DFT results

formula & space group & case & method & remark & result \\
\hline
β-phase Ga2O3 (010) facet with a hydroxyl layer of 5.8 terminally bound and 5.8 bridge-bonded OH per nm² & - & Al atom (in AlCl2; bonded to 2 Cl, and to 3 O of the surface) of the adsorbed product of the step O-H* + AlCl3 → O-AlCl2* + HCl, 0.73 nm⁻² coverage & r2SCAN on r2SCAN+rVV10 geometries & the product may have lower forms & net Bader charge of the aluminum atom in the ground state 2.47 e; final-state partial charge on Al from Bader analysis, including the charge of the core hole 2.79 e; adsorbate Bader electron gain in the core-hole state (overstates charge transfer) 0.36 \\
perovskite BaTiO3 with 1 Ba vacancy and 1 O vacancy in 8 formula units & - & lowest arrangement found, stress-free, space group Cm, pseudocubic axes a ≤ b ≤ c & LDA & the same calculation in r2SCAN+rVV10 missed its lab check; the cell is polar, so this may be a frozen ferroelectric's response & soft-mode dielectric strength normalised to the sum over all polar phonons (E ∥ c) 0.22 \\
outward diffusion of O at the Ni/Si-terminated NiSi(010) surface & - & axes b < a < c, the most weakly bound atom of an adsorbed layer of 10.4 O atoms/nm² (6 per cell), with the others left on the surface, from its most stable site 2.15 to 4.3 Å deep to that up to 2.15 Å deep & RPBE on rescaled rev-vdW-DF2 geometries & not checked against measurements & overall energy barrier without zero-point correction 0.28 eV \\
orthorhombic Pd1 Si1 & Pnma, no. 62 & free-standing 0.93 nm diameter [001] nanowire, wire stoichiometry Pd14Si14, 28 atoms in the 1D unit cell & RPBE on rescaled r2SCAN geometries & partly reconstructed from the ideal cut & density of states at the Fermi level 0.212 states/(eV atom) \\
amorphous SiCN:H dielectric whose H atomic fraction is 21% (represented by Si46N32C26H28) & - & one NH3 molecule, at one cell's bottleneck, in a ring of 10 Si, 6 C and 4 N atoms, centred 1.79 Å from the nearest atom of the undisturbed glass, closest contact H to N 1.85 Å & transition-state theory on r2SCAN+rVV10 & not checked against measurements; the glass is a bond-switching model; for the intact gas, which may also react with the glass; uncertain by an order of magnitude or more; a real film may be far more permeable & log10(P in mol/m/s/Pa) for the given cell, dilute-gas regime, 200 °C -20.4; log10(P in mol/m/s/Pa) for the given cell, dilute-gas regime, 400 °C -18.8 \\
hydroxylated α-Al2O3(0001) slab bearing 15.3 bridging OH per square nanometer of surface & - & band of the antisymmetric N-C stretch of CH3 bonded to N (mixed with the bend of OH bonded to two Al; rock of CH3 bonded to N; one mode per cell) at the reacting site before the step O-H* + O-SiMe2(NMe2)* → (O)2SiMe2* + HNMe2 (earlier: SiMe2(NMe2)2 binds at O-H and loses NMe2 as HNMe2), 1.4 nm² supercell & PBEsol & not checked against measurements & IR band intensity per simulation cell (electric field along the surface normal) 1.0 km/mol \\
ZrO2:Ga (Pca2₁, 6.25% cation-site substitution, 1.56% of O sites vacant for charge balance) & - & (111) film biaxially strained by 0%, one Zr30Ga2O63 SQS, P reversal in 32 f.u., lowest path found, path unconstrained & LDA & not checked against measurements & activation barrier for ferroelectric switching 25.8 meV per formula unit \\
cubic ordered Ga0.25Al0.75P & P-43m, no. 215 & Zr-on-Al substitution, ordered phase of the alloy & r2SCAN with HSE06 band edges + a polaron self-interaction correction & less sure for a partly filled d or f shell; this method missed its lab check & (+/0) defect level above the top of the valence band 1.54 eV; (+/0) defect level below the bottom of the conduction band 0.76 eV \\
hexagonal Al1 C1 Ti2 & P63/mmc, no. 194 & vacancy-mediated W diffusion, W substituting for Al together with an Al vacancy as the initial state, whose lowest-energy solute-vacancy complex places W on an Ti site & r²SCAN & not checked against measurements; the host rearranges differently round the pair and the lone vacancy & impurity–vacancy binding energy (positive if attractive) 0.53 eV \\
orthorhombic Si2 Ti1 & Cmcm, no. 63 & I trapped at a vacancy of Si, minimum-energy site among the crystallographically distinct Si positions & r²SCAN & not checked against measurements; the lowest interstitial has a host atom off its site, which may take a high barrier to reach; the small cell strains the interstitial, raising its energy; includes the vacancy's move to another kind of site & log₁₀ c_v for 50% I trapping at 100 °C (c_v in vacancies per host atom) -70.1; log₁₀ c_v for 50% I trapping at 400 °C (c_v in vacancies per host atom) -38.9; log₁₀ c_v for 50% I trapping at 800 °C (c_v in vacancies per host atom) -24.4 \\
fluorinated monoclinic HfO2(-111) surface (18.3 F/nm²) & - & intact adsorbed Si(OEt)4, 0.76 nm⁻² coverage & r2SCAN on r2SCAN+rVV10 geometries & the surface is metastable, as it has a lower form; a bond of the surface opens & change in vacuum level on adsorption (after minus before) -1.80 eV \\
bimolecular oxidative-addition reaction between Mo(C6H6)(CO)2(g) and SiH2Cl2(g) producing Mo(SiH2Cl)(C6H6)Cl(CO)2(g) & - & - & ωB97X-D3(BJ) & - & first reactant's Hirshfeld charge on molybdenum 0.32 e; separation between the Si and Cl atoms of the second reactant's reacting bond 2.04 angstrom; Mayer bond order of the reacting Si-Cl bond in the second reactant 1.18; Hirshfeld charge of the silicon atom in the second reactant 0.35 e \\